{"compound": "Bi2Sb2STe5", "space_group": "R3m", "method": "optB88-vdW", "remark": "doubtful: it includes the strain energy of another functional's geometry", "ΔH_f [eV per atom]": -0.20}
{"compound": "Cs2AgAuTe2", "space_group": "P-6m2", "method": "HSE", "computed E_gap [eV]": 0.29}
{"compound": "Sb2S2Te", "space_group": "R-3m", "system": "(0001) in-plane biaxial strain of -0.75%", "method": "r2SCAN+D4", "energy relative to the unstrained structure [meV atom⁻¹]": 0.906, "mean in-plane stress (negative in compression) [GPa]": -0.722}
{"compound": "BaSr5O2S4", "space_group": "Cm", "method": "HSE", "V/N [Å³/atom]": 24.6}